DFT results

Within HSE06+D3, TeSeO₄ (Pmc2₁, orthorhombic) is found to have an onset of strong absorption (10 per μm) of 5.226 eV, a reflectance at 589 nm of 11.14 %, a refractive index at 589 nm of 2.002, an extinction coefficient at 589 nm of 0.000, a refractive index at 193 nm of 2.299 and an extinction coefficient at 193 nm of 1.160. ordered OsSi₀.₂₅Ge₀.₇₅ (R3, rhombohedral) was studied in HSE06, where its onset of strong absorption (10 per μm) equals 1.826 eV, its reflectance at 589 nm equals 42.56 %, its refractive index at 589 nm equals 4.666, its extinction coefficient at 589 nm equals 0.624, its refractive index at 193 nm equals 3.237 and its extinction coefficient at 193 nm equals 1.868. Within r²SCAN-L, MgSn2O3 (C2/m) is found to have an onset of strong absorption (10 per μm) of 2.538 eV, a reflectance at 589 nm of 21.89 %, a refractive index at 589 nm of 2.758, an extinction coefficient at 589 nm of 0.009, a refractive index at 193 nm of 1.527 and an extinction coefficient at 193 nm of 1.409. MgP4 (P21/c) was studied in PBEsol, where its onset of strong absorption (10 per μm) equals 2.084 eV, its reflectance at 589 nm equals 36.66 %, its refractive index at 589 nm equals 4.006, its extinction coefficient at 589 nm equals 0.485, its refractive index at 193 nm equals 1.681 and its extinction coefficient at 193 nm equals 2.835. OsIn₃ (P4₂/mnm, tetragonal) was studied in r2SCAN, where its onset of strong absorption (10 per μm) equals 1.171 eV, its reflectance at 589 nm equals 44.78 %, its refractive index at 589 nm equals 4.624, its extinction coefficient at 589 nm equals 1.367, its refractive index at 193 nm equals 1.020 and its extinction coefficient at 193 nm equals 2.577. AgScO₂ (C2/m, monoclinic) was studied in r²SCAN+rVV10, where its onset of strong absorption (10 per μm) equals 3.255 eV, its reflectance at 589 nm equals 18.23 %, its refractive index at 589 nm equals 2.490, its extinction coefficient at 589 nm equals 0.000, its refractive index at 193 nm equals 1.618 and its extinction coefficient at 193 nm equals 1.058. Within r²SCAN+rVV10, Ca4H3F5 (P-43m) is found to have an onset of strong absorption (10 per μm) of 5.660 eV, a reflectance at 589 nm of 5.767 %, a refractive index at 589 nm of 1.632, an extinction coefficient at 589 nm of 0.000, a refractive index at 193 nm of 1.546 and an extinction coefficient at 193 nm of 0.319. BaSbO₃ (C2/m, monoclinic) was studied in r2SCAN, where its onset of strong absorption (10 per μm) equals 2.001 eV, its reflectance at 589 nm equals 36.59 %, its refractive index at 589 nm equals 3.724, its extinction coefficient at 589 nm equals 1.085, its refractive index at 193 nm equals 2.238 and its extinction coefficient at 193 nm equals 0.777.